gaseous IrOI2, name: diiodooxoiridium by binary-encounter-Bethe (BEB) theory on G0W0 levels//ωB97X-D3(BJ) (remark: not checked against measurements) -> maximum total electron-impact ionization cross section 17.8 Å², incident electron energy at maximum ionization cross section 64 eV